According to DFT (r2SCAN), an O atom (bonded to 2 In and 2 Zn; 3.27 Å from the defect) at an O vacancy (charge +2; the missing O was bonded to 1 In and 3 Zn; nearest metals Zn at 2.0 Å, Zn at 2.1 Å, Zn at 2.5 Å, In at 2.8 Å and In at 2.9 Å) in non-crystalline In-Zn oxide of metal composition In:Zn = 1:2 (remark: such values missed their lab check; a learned potential made the glass; includes a lasting rearrangement of the glass) has an electric quadrupole coupling constant C_Q of the O-17 nucleus of -1.82 MHz and an EFG asymmetry parameter η of 0.61.
At the LAK on r2SCAN geometries level, an O atom (neighbours Zn at 1.91 Å (which has 4 O), Zn at 1.96 Å (5 O), Zn at 2.03 Å (4 O), Zn at 2.05 Å (4 O); 2.58 Å from the defect) at interstitial H (charge -1; as H on metal; nearest metals Zn at 1.8 Å, Zn at 1.8 Å, Zn at 2.5 Å, Zn at 2.7 Å and In at 3.0 Å) in a-In–Ga–Zn–O with cation ratio In:Ga:Zn = 1:1:2 (remark: such values missed their lab check; a learned potential made the glass; usually not the lowest form at this charge; the sign means little, as η is near 1) shows an electric quadrupole coupling constant C_Q of the O-17 nucleus of 1.70 MHz and an EFG asymmetry parameter η of 1.
At the HSE06 on r2SCAN geometries level, an O atom (bonded to 1 In and 3 Zn; 3.79 Å from the defect) at interstitial H (charge -1; as H on metal; nearest metals Zn at 1.6 Å, Zn at 1.8 Å, Zn at 2.6 Å, Ga at 2.9 Å and Ga at 3.4 Å) in a-In–Ga–Zn–O with cation ratio In:Ga:Zn = 1:3:6 (remark: such values missed their lab check; a learned potential made the glass; usually not the lowest form at this charge; includes a lasting rearrangement of the glass) shows an electric quadrupole coupling constant C_Q of the O-17 nucleus of -3.18 MHz.
According to HSE06 on r2SCAN geometries, an O atom (bonded to 3 Ga; 3.31 Å from the defect) at interstitial H (charge -1; as H on metal; nearest metals In at 1.8 Å, In at 1.9 Å, Ga at 2.6 Å, Ga at 3.0 Å and Ga at 3.1 Å) in non-crystalline In-Ga oxide of metal composition In:Ga = 1:2 (remark: such values missed their lab check; a learned potential made the glass; usually not the lowest form at this charge; includes a lasting rearrangement of the glass) has an electric quadrupole coupling constant C_Q of the O-17 nucleus of 5.10 MHz.
At the LAK on r2SCAN geometries level, an O atom (bonded to 2 In, 1 Ga and 1 Zn; 2.73 Å from the defect) at an O vacancy (charge +2; the missing O was bonded to 1 In and 2 Ga; nearest metals Ga at 2.2 Å, In at 2.2 Å, Ga at 2.8 Å, Zn at 3.0 Å and In at 3.1 Å) in amorphous In-Ga-Zn oxide (In:Ga:Zn = 2:3:1) (remark: such values missed their lab check; a learned potential made the glass) shows an electric quadrupole coupling constant C_Q of the O-17 nucleus of 2.09 MHz.
At the HSE06 on r2SCAN geometries level, an O atom (bonded to 2 Ga and 1 Zn at 1.81 to 2.09 Å) in amorphous Ga-Zn oxide (Ga:Zn = 5:1) (defect-free, quenched sample 8) (remark: such values missed their lab check; a learned potential made the glass) shows an electric quadrupole coupling constant C_Q of the O-17 nucleus of 5.42 MHz.
At the HSE06 on r2SCAN geometries level, an O atom (bonded to 2 In and 2 Zn at 1.93 to 2.49 Å) in non-crystalline In-Zn oxide of metal composition In:Zn = 5:1 (defect-free, quenched sample 7) (remark: such values missed their lab check; a learned potential made the glass) shows an electric quadrupole coupling constant C_Q of the O-17 nucleus of -3.02 MHz.
At the LAK on r2SCAN geometries level, an O atom (bonded to 3 In and 1 Zn; 2.82 Å from the defect) at an O vacancy holding two H (charge 0; as two H on metals; the missing O was bonded to 4 Zn; nearest metals Zn at 1.9 Å, Zn at 1.9 Å, Zn at 1.9 Å, Zn at 2.2 Å and Ga at 3.5 Å) in a-In–Ga–Zn–O with cation ratio In:Ga:Zn = 5:1:6 (remark: such values missed their lab check; a learned potential made the glass) shows an electric quadrupole coupling constant C_Q of the O-17 nucleus of -1.63 MHz.
According to LAK on r2SCAN geometries, an O atom (neighbours Ga at 1.77 Å (which has 3 O), Zn at 1.96 Å (4 O), In at 2.19 Å (5 O); 3.48 Å from the defect) at an O vacancy (charge +2; the missing O was bonded to 1 Ga and 2 Zn; nearest metals Zn at 2.2 Å, Ga at 2.7 Å, Zn at 2.8 Å, Zn at 3.0 Å and Ga at 3.5 Å) in amorphous InGaZnO4 cooled from the melt at 3 K/ps (remark: such values missed their lab check; a learned potential made the glass; includes a lasting rearrangement of the glass) has an electric quadrupole coupling constant C_Q of the O-17 nucleus of -4.10 MHz and an EFG asymmetry parameter η of 0.44.
According to HSE06 on r2SCAN geometries, an O atom (neighbours Ga at 1.86 Å (which has 3 O), Ga at 1.91 Å (4 O), Zn at 1.98 Å (4 O); 2.84 Å from the defect) at an O vacancy holding one H (charge -1; as H on metal; the missing O was bonded to 1 Ga and 3 Zn; nearest metals Ga at 1.8 Å, Zn at 2.6 Å, Zn at 2.6 Å, Zn at 2.7 Å and Ga at 2.8 Å) in non-crystalline Ga-Zn oxide of metal composition Ga:Zn = 1:1 (remark: such values missed their lab check; a learned potential made the glass; metals trap two of the electrons; includes a lasting rearrangement of the glass) has an electric quadrupole coupling constant C_Q of the O-17 nucleus of 6.00 MHz and an EFG asymmetry parameter η of 0.43.
At the HSE06 on r2SCAN geometries level, an O atom (bonded to 1 In, 2 Ga and 1 Zn at 1.85 to 2.32 Å) in a-In–Ga–Zn–O with cation ratio In:Ga:Zn = 3:2:1 (defect-free, quenched sample 7) (remark: such values missed their lab check; a learned potential made the glass) shows an electric quadrupole coupling constant C_Q of the O-17 nucleus of 3.40 MHz.
At the HSE06 on r2SCAN geometries level, an O atom (bonded to 4 Ga at 1.86 to 2.27 Å) in a-In–Ga–Zn–O with cation ratio In:Ga:Zn = 1:4:1 (defect-free, quenched sample 4) (remark: such values missed their lab check; a learned potential made the glass) shows an electric quadrupole coupling constant C_Q of the O-17 nucleus of -3.60 MHz.